LAK on r2SCAN geometries run on Mg-doped GaAlAs2 (P-4m2, 6.25% of Al sites substituted, 6.8×10²⁰ cm⁻³), neutral dopants arranged periodically in an ordered alloy, fixed undoped r2SCAN cell, without spin-orbit interaction (remark: not checked against measurements) finished: ratio of free-hole concentration to dopant concentration = 1
r2SCAN run on Pd2Si (P-62m), Mg diffusion via vacancies, substitutional on the Pd site, paired with a Pd vacancy, chemical potentials limited by the elemental phases or spontaneous vacancy formation, competing compounds neglected (remark: this method missed its lab check; the whole cell distorts, so it may depend on the cell's size; diffusion in real samples may be far faster) finished: Ea for diffusion, equilibrium cv, Pd-rich = 2.72 eV, Ea for diffusion, equilibrium cv, Si-rich = 1.68 eV
HSE06 on r2SCAN geometries run on amorphous InGaZnO_x (In/Ga/Zn molar ratio 5/1/6), In atom (bonded to 6 O at 2.08 to 2.37 Å), undefected host, quenched structure no. 7 (remark: such values missed their lab check, which had only other elements; a learned potential made the glass) finished: QCC C_Q for In-115 = 264 MHz
HSE06 run on cubic diamond (C), Ag_C, M_tot = 3 μ_B at q = 0, M_tot = 2 μ_B at q = -1 (remark: the spin is unsure) finished: configuration coordinate displacement ΔQ for the 0/-1 transition = 0.94 amu^½ Å, largest atom displacement on changing charge state, 0/-1 = 0.08 Å